Computed values

the gas-phase reaction CH3CH2SH + SiH(OSiH3)3 → H2 + Si(OSiH3)3(SCH2CH3), second reactant: a molecular model of a hydride; surface modeled: silica | ωB97X-D3(BJ) | reaction entropy change ΔS at 298 K and a pressure of 1 bar: -60.2 J/(mol K) | reaction zero-point energy change ΔE_ZPE: -13.5 kJ/mol
ligand-exchange pathway from ScBr3 + Al(CH3)2Cl to ScBr2Cl + Al(CH3)2Br in the gas phase | ωB97X-D3(BJ) | reaction entropy change ΔS at 298 K and a pressure of 1 bar: 10.4 J/(mol K) | reaction zero-point energy change ΔE_ZPE: 0.0 kJ/mol
gas-phase protolysis Ru(C2H5)Cp(CO)2 + N2H4 → Ru(NH2NH)(C2H5)(CO)2 + CpH | ωB97X-D3(BJ) | reaction entropy change ΔS at 298 K and a pressure of 1 bar: 14.4 J/(mol K) | reaction zero-point energy change ΔE_ZPE: -4.2 kJ/mol
the gas-phase abstraction SiH2Cl2 + H → SiHCl2 + H2 | ωB97X-D3(BJ) | reaction entropy change ΔS at 298 K and a pressure of 1 bar: 25.7 J/(mol K) | reaction zero-point energy change ΔE_ZPE: 1.4 kJ/mol
abstraction Al(CH3)2Cl(g) + H(g) → Al(CH2)(CH3)Cl(g) + H2(g) | ωB97X-D3(BJ) | reaction entropy change ΔS at 298 K and a pressure of 1 bar: 15.4 J/(mol K) | reaction zero-point energy change ΔE_ZPE: -6.1 kJ/mol
gas-phase reaction Ru(cymene) + Si(NH2)4 → RuH(NHSi(NH2)3)(cymene), second reactant: a molecular model of an amino group; surface modeled: silicon nitride; cymene: p-cymene | ωB97X-D3(BJ) (ωB97X-V for some structures) (remark: the new group bends back onto the metal, which a surface may not allow) | reaction entropy change ΔS at 298 K and a pressure of 1 bar: -212.4 J/(mol K) | reaction zero-point energy change ΔE_ZPE: 7.2 kJ/mol
ligand-exchange pathway from Al(CH3)2Cl + Al(C2H5)3 to Al(C2H5)(CH3)Cl + Al(C2H5)2(CH3) in the gas phase | ωB97X-D3(BJ) | reaction entropy change ΔS at 298 K and a pressure of 1 bar: 11.7 J/(mol K) | reaction zero-point energy change ΔE_ZPE: 0.5 kJ/mol
gas-phase protolysis Mo(CH2CHCH2)Cp(CO)2 + CH3OH → Mo(CH2CHCH2)(CH3O)(CO)2 + CpH | ωB97X-D3(BJ) | reaction entropy change ΔS at 298 K and a pressure of 1 bar: 38.2 J/(mol K) | reaction zero-point energy change ΔE_ZPE: -6.0 kJ/mol